DFT results

P63mc ZnO(11-20)/Fd-3m Si(100) by r2SCAN+rVV10 with HSE06 band edges -> valence offset (film less substrate) -2.11 eV, conduction offset (film less substrate) -0.708 eV [lab value: the interface of ZnO with Si: valence band offset 3.37 eV (Si's edge is the higher, film, B-doped hydrogenated microcrystalline Si on Al-doped ZnO, corrected for band bending, hard X-ray photoelectron spectroscopy)]
I41/a BaWO4(101)/P21/c Pb2O3(10-2) by r2SCAN+rVV10 with HSE06 band edges -> valence offset (film less substrate) -1.50 eV, conduction offset (film less substrate) 2.73 eV
Fm-3m PbS(110)/I-42d CuGaS2(110) by r2SCAN+rVV10 with HSE06 band edges -> valence offset (film less substrate) 0.137 eV, conduction offset (film less substrate) -1.60 eV
R-3m MgCN2(01-12)/Pmn21 Cu2MgSiSe4(110) by r2SCAN+rVV10 with HSE06 band edges -> valence offset (film less substrate) -1.55 eV, conduction offset (film less substrate) 1.36 eV